{"formula": "aqueous [LaF2(H2O)6]⁺", "case": "dodecahedral, singlet", "xc": "B3LYP-D4/C-PCM with no outer waters", "bond length d(La-F) [Å]": 2.309, "min. La–water bond length [Å]": 2.687, "longest La–water bond distance [Å]": 2.726}